Calculated properties

Task: estimate the SevenNet-l3i5 (machine-learned potential) result for rhombohedral C5 Mo2 Si3 in R3m (-0.5% [0001] uniaxial strain) (remark: without LO-TO splitting).
Answer: top zone-centre optical mode 910 cm⁻¹

Task: estimate the HSE06 result for A15 V3Si in Pm-3n (-1% uniaxial strain along [110]) (remark: without LO-TO splitting).
Answer: top zone-centre optical mode 362 cm⁻¹

Q: What does HSE06+D3(BJ) give for monoclinic C2 Cl4 S2 in P2₁/c (remark: without LO-TO splitting)?
A: The top zone-centre optical mode is 886 cm⁻¹.

Task: estimate the PBEsol result for triclinic Ga1 In1 Mg1 S2 Te2 in P1 (remark: without LO-TO splitting).
Answer: top zone-centre optical mode 336 cm⁻¹